DFT results

rhombohedral Ba8Bi10O27 (space group R-3, no. 148) was studied in r²SCAN, where its Bi–O nearest-neighbor distance equals 2.15 angstrom and its Ba–O nearest-neighbor distance equals 2.75 angstrom.
Within r²SCAN, monoclinic Ru2Zn6Ga (space group C2/m, no. 12) is found to have a Ru–Ga nearest-neighbor distance of 2.48 angstrom and a shortest Zn–Zn bond length of 2.54 angstrom.
Within r²SCAN, orthorhombic V4W3Al (space group Pmmm, no. 47) is found to have a V–W nearest-neighbor distance of 2.61 angstrom and a V–Al nearest-neighbor distance of 2.65 angstrom.
monoclinic Sr2FeNpO6 (space group P21/c, no. 14) was studied in r2SCAN+U, where its Fe–O nearest-neighbor distance equals 2.04 angstrom, its Np–O nearest-neighbor distance equals 2.05 angstrom and its Sr–O nearest-neighbor distance equals 2.53 angstrom.
Within r2SCAN+rVV10, monoclinic RbTcBr5 (space group C2/c, no. 15) is found to have a Tc–Br nearest-neighbor distance of 2.49 angstrom and a Rb–Br nearest-neighbor distance of 3.31 angstrom.
monoclinic Na2CeCrSe4 (space group P2/m, no. 10) was studied in r²SCAN, where its Cr–Se nearest-neighbor distance equals 2.68 angstrom, its Ce–Se nearest-neighbor distance equals 2.90 angstrom and its Na–Se nearest-neighbor distance equals 2.92 angstrom.
Within r²SCAN, orthorhombic Rh5Ge3 (space group Pbam, no. 55) is found to have a Rh–Ge nearest-neighbor distance of 2.40 angstrom.
tetragonal Ag5AlF8 (space group I-4, no. 82) was studied in r²SCAN, where its Al–F nearest-neighbor distance equals 1.71 angstrom and its Ag–F nearest-neighbor distance equals 2.25 angstrom.
Within r²SCAN, orthorhombic Sc4Al3Ge (space group Pmm2, no. 25) is found to have an Al–Ge nearest-neighbor distance of 2.55 angstrom, a shortest Al–Al bond length of 2.57 angstrom, a Sc–Ge nearest-neighbor distance of 2.85 angstrom and a Sc–Al nearest-neighbor distance of 2.89 angstrom.
Within r2SCAN+rVV10, rhombohedral BaCaPI (space group R3m, no. 160) is found to have a Ca–P nearest-neighbor distance of 2.91 angstrom, a Ba–P nearest-neighbor distance of 3.13 angstrom and a Ca–I nearest-neighbor distance of 3.40 angstrom.
Within r2SCAN+rVV10, orthorhombic C7H5F2NO2 (space group P212121, no. 19) is found to have a H–O nearest-neighbor distance of 1.00 angstrom, a H–N nearest-neighbor distance of 1.02 angstrom, a C–H nearest-neighbor distance of 1.08 angstrom, a C–O nearest-neighbor distance of 1.25 angstrom, a C–F nearest-neighbor distance of 1.34 angstrom and a shortest C–C bond length of 1.38 angstrom.
Within r²SCAN, PrRu4Sb12 (space group Im-3) is found to have a Ru–Sb nearest-neighbor distance of 2.63 angstrom and a Pr–Sb nearest-neighbor distance of 3.51 angstrom.
triclinic C10H6CoN6NaO8 (space group P-1, no. 2) was studied in r2SCAN+rVV10, where its C–H nearest-neighbor distance equals 1.08 angstrom, its O–N nearest-neighbor distance equals 1.22 angstrom, its C–O nearest-neighbor distance equals 1.23 angstrom, its C–N nearest-neighbor distance equals 1.33 angstrom, its Co–O nearest-neighbor distance equals 1.88 angstrom and its Na–O nearest-neighbor distance equals 2.33 angstrom.
LiBaCoF6 (space group P21/c) was studied in r2SCAN+U, where its Co–F nearest-neighbor distance equals 1.84 angstrom, its Li–F nearest-neighbor distance equals 1.88 angstrom and its Ba–F nearest-neighbor distance equals 2.64 angstrom.
Within r2SCAN+rVV10, GdPtBi (space group F-43m) is found to have a Gd–Pt nearest-neighbor distance of 2.91 angstrom and a Pt–Bi nearest-neighbor distance of 2.91 angstrom.
Within r2SCAN+rVV10, orthorhombic Sr2Pd3Bi5 (space group Cmc21, no. 36) is found to have a Pd–Bi nearest-neighbor distance of 2.76 angstrom, a Sr–Pd nearest-neighbor distance of 3.11 angstrom and a Sr–Bi nearest-neighbor distance of 3.36 angstrom.